First-principles data

When tetragonal Tl2ZnGeTe4 [I-42m] is calculated with a fit to the RPA's screening (on r2SCAN's bands), the inverse screening length is 1.17 Å⁻¹.

We ran a fit to the RPA's screening (on r2SCAN's bands) on cubic Ba3PI3 [Pm-3m] and found that its inverse screening length is 1.10 Å⁻¹.

We ran a fit to the RPA's screening (on r2SCAN's bands) on triclinic NaSb3O4I2 [P1] and found that its inverse screening length is 1.20 Å⁻¹.

We ran a fit to the RPA's screening (on r2SCAN's bands) on monoclinic scandium oxyiodide (ScOI) [C2/m] and found that its inverse screening length is 1.27 Å⁻¹.